DFT-r2SCAN predicts that Ba3TaTi2O9 (#123) (remark: doubtful) has a DOS spin polarization near E_F of 43.41 %.
DFT (LDA) predicts that MnFeNi6 (P4/mmm) has a DOS spin polarization near E_F of -11.20 % and a maximum local spin moment of 2.939 Bohr magnetons.